{"formula": "LaCu3Zn2", "sg": "Cmmm", "xc": "r2SCAN", "unscreened plasma energy of free electrons [eV]": 4.85, "least unscreened plasma energy over polarisations [eV]": 4.24, "lowest plasmon [eV]": 12.25, "plasmonic quality −ε1/ε2 at 633 nm": 1.2, "sunlight absorbed by an opaque piece [%]": 30, "daylight through a 10 nm film [%]": 39}
{"formula": "Rh4Sb", "sg": "I4/m", "xc": "r2SCAN", "states at the Fermi level per eV per atom of its element (Rh 4d)": 1.38, "states at the Fermi level per eV per atom of its element (Sb 5s)": 0.031, "states at the Fermi level per eV per atom of its element (Sb 5p)": 0.17}
{"formula": "Ca6N2Te3", "sg": "R-3c", "xc": "r²SCAN+rVV10", "field gradient Vzz (Ca) [×10²¹ V/m²]": 4.40, "field gradient's asymmetry (Ca)": 0.42, "quadrupole coupling size (Ca) [MHz]": 4.34, "highest NQR line (Ca) [MHz]": 0.914, "field gradient Vzz (Te) [×10²¹ V/m²]": -6.49, "field gradient's asymmetry (Te)": 0.39}
{"formula": "La₇Bi₂SbN₂", "sg": "I4/mmm", "xc": "r²SCAN+rVV10", "reflectance (450 nm) [%]": 36, "reflectance (550 nm) [%]": 33, "reflectance (633 nm) [%]": 26, "reflectance (650 nm) [%]": 26}
{"formula": "RbIn₂NpBr₆ (rubidium indium neptunium bromide)", "sg": "R3", "xc": "HSE06", "calculated band gap [eV]": 3.54}
{"formula": "Ta₅AlSi₂ (tantalum aluminum silicide)", "sg": "I4/mcm", "xc": "r2SCAN", "volume [Å³/atom]": 16.2}
{"formula": "intermetallic La₅Mg₂Sn", "sg": "I4/mmm", "xc": "r2SCAN", "states at Fermi level with spin-orbit coupling [per eV per atom]": 1.02}
{"formula": "Rb₂TlCaCl₅ (rubidium thallium calcium chloride)", "sg": "P4/mmm", "xc": "r²SCAN+rVV10 shifted to the HSE06 gap", "onset of direct absorption at 1 per μm [eV]": 4.54, "calculated onset above band gap [eV]": 0.01, "onset of direct absorption at 10 per μm [eV]": 5.16, "direct absorption at 589 nm [per μm]": 0.00, "efficiency of an ideal solar cell 0.5 μm thick by direct absorption [%]": 0.0}
{"formula": "intermetallic Y₅Co", "sg": "C2/m", "xc": "r2SCAN", "electrons per atom (filled shells, Y 4d)": 2.1, "band centre from the Fermi level (filled shells, Y 4d) [eV]": -1.21, "electrons per atom (filled shells, Co 3d)": 7.8, "band centre from the Fermi level (filled shells, Co 3d) [eV]": -2.03}
{"formula": "Li2Pd3Al", "sg": "P-3m1", "xc": "r2SCAN", "plasma frequency [eV]": 5.39, "rms Fermi velocity [×10⁵ m/s]": 9.52, "resistivity times mean free path [×10⁻¹⁶ Ω m²]": 17.1, "lowest plasma frequency [eV]": 4.95, "highest plasma frequency [eV]": 5.60, "resistivity times mean free path along best axis [×10⁻¹⁶ Ω m²]": 16.2}
{"formula": "Ce₃Ni₄Si₄ (cerium nickel silicide)", "sg": "Immm", "xc": "r2SCAN", "states at the Fermi level per eV per atom of its element (Ce 5d)": 0.66, "states at the Fermi level per eV per atom of its element (Ce 4f)": 1.37, "states at the Fermi level per eV per atom of its element (Ni 3d)": 0.51, "states at the Fermi level per eV per atom of its element (Si 3p)": 0.31}
{"formula": "Rb3Cd2Cl2F5", "sg": "I4/mmm", "xc": "r2SCAN", "formation energy [eV/atom]": -2.51}
{"formula": "Na2Ag(CO3)2", "sg": "P21/c", "xc": "r²SCAN shifted to the HSE06 gap", "refractive index at long wavelengths": 1.80, "electronic permittivity": 3.22, "refractive index at 589 nm": 2.01, "birefringence at long wavelengths": 0.306, "birefringence at 589 nm": 0.473, "onset of direct absorption at 1 per μm [eV]": 2.19}
{"formula": "La₂MnO₂Se₂", "sg": "P4̄m2", "xc": "r²SCAN shifted to the HSE06 gap", "refractive index at long wavelengths": 2.34, "electronic permittivity": 5.48, "refractive index at 589 nm": 2.46, "birefringence at long wavelengths": 0.079, "birefringence at 589 nm": 0.107, "Abbe number": 14}
{"formula": "Sr₂PdO₄ (strontium palladium oxide)", "sg": "Pbam", "xc": "HSE06", "calculated least direct gap [eV]": 2.41, "calculated band gap with spin-orbit coupling [eV]": 2.16}
{"formula": "RaAl4", "sg": "I4/mmm", "xc": "r2SCAN", "unscreened plasma energy of free electrons [eV]": 3.83, "least unscreened plasma energy over polarisations [eV]": 2.05, "lowest plasmon [eV]": 11.35, "sunlight absorbed by an opaque piece [%]": 40, "daylight through a 10 nm film [%]": 12, "width of hyperbolic range [eV]": 0.15}